DFT results

According to r2SCAN+rVV10, P-3m1 Mg3Nb6O11(11-20) on P-4m2 Si3Ge(112) [diamond structure (110)] has a work of interfacial separation of 1.97 J/m2, a minimum interfacial distance of 1.71 Å and an interface dipole Δ of -1.56 eV.
At the r2SCAN+rVV10 level, TiAl3-type NbGa₃(001) on top of antifluorite Ir₂P(100) shows a work of interfacial separation of 5.87 J/m2, a minimum interfacial distance of 2.67 Å and a ΔΦ (film relative to the substrate) of -0.765 eV.
At the r2SCAN+rVV10 level, orthorhombic AuSn₄(001) on top of monoclinic As₂Se₃(010) (remark: this method failed a lab check: work of separation) shows a work of interfacial separation of 0.380 J/m2.
According to r2SCAN+rVV10, R-3m KLaO2(10-14) on Fm-3m ZrO2(110), fit 2 has a work of interfacial separation of 1.77 J/m2, a minimum interfacial distance of 2.14 Å and an interface dipole Δ of -2.27 eV.
According to r2SCAN+rVV10, cubic NbN(100) on top of tetragonal BPO₄(100) (remark: this method failed a lab check: work of separation) has a work of interfacial separation of 0.627 J/m2.
According to r2SCAN+rVV10, rhombohedral Bi₂Te₃(0001) on top of hexagonal WS₂(0001) has a work of interfacial separation of 0.275 J/m2, a minimum interfacial distance of 3.49 Å and an interface dipole Δ of -0.0842 eV.
According to r2SCAN+rVV10, Fe2P-type Pd₂Si(0001) on top of face-centered cubic Au(111), coincidence cell 2 has a work of interfacial separation of 2.32 J/m2, a minimum interfacial distance of 2.35 Å and a ΔΦ (film relative to the substrate) of -0.564 eV.
According to r2SCAN+rVV10, cubic PrN(100) on top of cubic Si(110), coincidence cell 4 has a work of interfacial separation of 1.42 J/m2, a minimum interfacial distance of 1.77 Å and an interface dipole Δ of -2.36 eV.